| crystal | symmetry | functional | result |
|---|---|---|---|
| rhombohedral Nb2Mo3 | R-3m | DFT-PBEsol | elastic constant C33 331.7 GPa; elastic constant C44 115.0 GPa; Drude plasma energy (mean over directions) 7.449 eV; Drude plasma energy (in the basal plane) 7.550 eV; Drude plasma energy (along c) 7.242 eV; resistivity times mean free path, ρλ (mean over directions) 7.190 10⁻¹⁶ Ω m² |
| tetragonal InAlP2 | P-4m2 | DFT-PBEsol | elastic constant C33 106.9 GPa; elastic constant C44 49.61 GPa; Poisson's ratio (Hill average) 0.287; Vickers hardness (empirical estimate) 5.730 GPa; longitudinal speed of sound in a polycrystal 5.845 km/s; transverse speed of sound in a polycrystal 3.195 km/s |
| trigonal BaMg2Sb2 | P-3m1 | DFT-PBEsol | elastic constant C33 68.15 GPa; elastic constant C44 29.10 GPa; Poisson's ratio (Hill average) 0.232; longitudinal speed of sound in a polycrystal 4.052 km/s; transverse speed of sound in a polycrystal 2.392 km/s; elastic Debye temperature 249.5 K |
| tetragonal LuBi2O4Cl | P4/mmm | DFT-PBEsol | elastic constant C33 94.68 GPa; elastic constant C44 25.00 GPa; Poisson's ratio (Hill average) 0.278; longitudinal speed of sound in a polycrystal 3.908 km/s; transverse speed of sound in a polycrystal 2.168 km/s; elastic Debye temperature 284.9 K |